Compound & Case & Method & Remark & Ionic contribution to the polarization based on formal charges [μC cm⁻²] \\
\hline
Hf-doped BaTiO₃ perovskite (3 Hf replacing Ti per 8 f.u.) & Cm structure, one quasi-random supercell, no external stress, pseudo-cubic axes a, b, c from shortest to longest & LDA & not checked against measurements; the cell is polar, so this may be a frozen ferroelectric's response; includes local shifts around the defects & 15.2 \\
oxygen-deficient Al-doped rutile TiO₂ (2 Ti-site Al and 1 O vacancy in 8 f.u.) & most stable of the arrangements considered, (110) epilayer, 50% of the pseudomorphic strain on SnO₂, symmetry Cm, ideal rutile lattice directions, a no longer than b & LDA & not checked against measurements; functionals disagree on whether it's polar; the cell is polar, so this may be a frozen ferroelectric's response; undoped rutile TiO2 comes out much too soft; includes local shifts around the defects & 22.2 \\
perovskite SrTiO3 with 1 Ga for Ti and 1 Nb for Ti in 8 formula units & lowest arrangement found, stress-free, space group P1, pseudocubic axes a ≤ b ≤ c & PBEsol & not checked against measurements; the cell is polar, so this may be a frozen ferroelectric's response; omits the quantum motion that keeps real SrTiO3 non-polar; includes local shifts around the defects & 7.8 \\
La-doped anatase TiO₂ with 2 La substituting for Ti and 1 oxygen vacancy per 24 formula units & energetically preferred among the configurations studied, free of stress, space group No. 25 (Pmm2), a ≤ b (ideal anatase host axes) & r2SCAN+rVV10 & not checked against measurements; the anatase cell is partly reconstructed; an anion lies between two sites, so this means little; the cell is polar, so this may be a frozen ferroelectric's response; its symmetry isn't settled; includes local shifts around the defects & 25.0 \\
perovskite BaTiO3 & (001) film at +1% biaxial strain, space group Amm2, pseudocubic axes a ≤ b & r2SCAN+rVV10 & not checked against measurements; the cell is polar, so this may be a frozen ferroelectric's response & 24.8 \\
a (001) superlattice of anatase TiO2 and ZrO2 & 3 and 1 cation planes in turn, stress-free, space group P21, the ideal anatase cell's axes a ≤ b & LDA & not checked against measurements; the cell is polar, so this may be a frozen ferroelectric's response & 1.9 \\
rutile TiO2 & (110) film strained 50% of the way to the lattice of SnO2, space group Ima2, the ideal rutile cell's axes a ≤ b & r2SCAN+rVV10 & not checked against measurements; the cell is polar, so this may be a frozen ferroelectric's response; undoped rutile TiO2 comes out much too soft & 23.3 \\
scandium- and vanadium-doped TiO₂ anatase (1 Sc and 1 V in place of titanium in 16 formula units) & most stable of the configurations tested, unstressed, P1 space group, axes in the ideal anatase setting with a ≤ b & LDA & not checked against measurements; the cell is polar, so this may be a frozen ferroelectric's response; includes local shifts around the defects & 4.4 \\